compound	functional	remark	log10 of the desorption rate constant in s⁻¹ at 200 °C	log10 of the desorption rate constant in s⁻¹ at 300 °C	log10 of the desorption rate constant in s⁻¹ at 400 °C
CO2 adsorbed on the Mo(321) surface	detailed balance with unit sticking on r2SCAN+rVV10//rev-vdW-DF2	the same calculation in rev-vdW-DF2 missed its lab check on binding energies	-8.4	-4.1	-1.1
CO2 adsorbed on the Ir(211) surface	detailed balance with unit sticking on rev-vdW-DF2	this method missed its lab check on binding energies	9.2	10.3	11.0
Al(CH3)Br2/Al3Ta(110) (Al-terminated)	detailed balance with unit sticking on rev-vdW-DF2	this method missed its lab check on binding energies	-4.2	-0.5	2.0
Si-terminated PtSi(011) slab (axes b < a < c) carrying adsorbed SiH3N(CH3)2	detailed balance with unit sticking on r2SCAN+rVV10//rev-vdW-DF2	the same calculation in rev-vdW-DF2 missed its lab check on binding energies	1.7	4.5	6.4
CO2 adsorbed on Al/Rh-terminated RhAl(110)	detailed balance with unit sticking on optB88-vdW//rev-vdW-DF2	the same calculation in rev-vdW-DF2 missed its lab check on binding energies	10.6	11.6	12.2
Al(CH3CH(CH2)CH3)Cl2/Al3Ti(110) (Al-terminated)	detailed balance with unit sticking on rev-vdW-DF2	this method missed its lab check on binding energies	-1.9	1.5	3.9
CH3Cl adsorbed on Ni/Si-terminated NiSi(111)	detailed balance with unit sticking on rev-vdW-DF2	this method missed its lab check on binding energies	11.1	11.6	11.9
CO2(ads) on TiN(100) with N/Ti termination	detailed balance with unit sticking on optB88-vdW//rev-vdW-DF2	the same calculation in rev-vdW-DF2 missed its lab check on binding energies	7.6	9.1	10.2